Calculated properties

| Formula | Space group | System | Functional | Migration barrier for interstitial H along the easiest path [eV] |
|---|---|---|---|---|
| DyCu₂Si₂ | I4/mmm | ion: H, by: interstitial, directions: 1 | r²SCAN (on a learned potential's structures, which DFT didn't relax again where its forces were small, with any size correction from that potential's own relaxations) | 0.35 |